crystal; space group; case; method; remark; result
niobium(II) oxide; Pm-3m; T = 300 K; DFT (r2SCAN); "metallic, and in good metals electrons carry most of the heat; the lattice part leaves out scattering by electrons, so may be too high"; "electronic thermal conductivity κe at room temperature estimated using the Wiedemann-Franz law 40 W/(m K); phononic part of the thermal conductivity 40 W/(m K); monoisotopic lattice thermal conductivity 41 W/(m K); κ_lat (grain size 100 nm) 25 W/(m K); lattice thermal diffusivity 15 mm²/s; CV 2.67 MJ/(m³ K); heat-capacity-weighted relative anharmonic linewidth (% of phonon frequency) 0.34"
indium tin oxide In3SnO6; R-3; T = 300 K; DFT (r2SCAN); "metallic, and in good metals electrons carry most of the heat; the lattice part leaves out scattering by electrons, so may be too high"; "electronic thermal conductivity κe at room temperature estimated using the Wiedemann-Franz law 44 W/(m K); κL,a 4.8 W/(m K); lattice thermal conductivity along the b axis 4.8 W/(m K); κ_lat (c axis) 4.0 W/(m K)"
hP12-tungsten diboride; -; T = 300 K; DFT (r2SCAN); "metallic, and in good metals electrons carry most of the heat; the lattice part leaves out scattering by electrons, so may be too high"; "electronic thermal conductivity κe at room temperature estimated using the Wiedemann-Franz law 64 W/(m K); phononic part of the thermal conductivity 71 W/(m K); monoisotopic lattice thermal conductivity 84 W/(m K); κ_lat (grain size 100 nm) 24 W/(m K); lattice thermal diffusivity 24 mm²/s; CV 2.92 MJ/(m³ K); heat-capacity-weighted relative anharmonic linewidth (% of phonon frequency) 0.28"
scandium indium sulfide ScIn2S4; Imma; T = 300 K; DFT (r2SCAN); "metallic, and in good metals electrons carry most of the heat; the lattice part leaves out scattering by electrons, so may be too high"; "electronic thermal conductivity κe at room temperature estimated using the Wiedemann-Franz law 4.5 W/(m K); intragrain lattice thermal conductivity along a for a grain size of 100 nm 1.4 W/(m K); intragrain lattice thermal conductivity along b for a grain size of 100 nm 1.1 W/(m K); lattice thermal conductivity along the c axis within a single 100 nm grain 1.2 W/(m K)"